Calculated properties

When Y3IrPt2Sn3 in P-62m is calculated with DFT (r2SCAN), the formation energy is -1.13 eV/atom.